r2SCAN shifted to the HSE06 gap run on ordered Rb0.5K0.5AsO3 in #15 finished: direct absorption onset at α = 1 μm⁻¹ = 5.64 eV, calculated E_onset − E_g = 0.34 eV, direct absorption onset at α = 10 μm⁻¹ = 6.29 eV, coefficient of direct absorption for 589 nm light = 0.00 per μm, photovoltaic efficiency limit of a 0.5 μm film from direct optical transitions = 0.0 %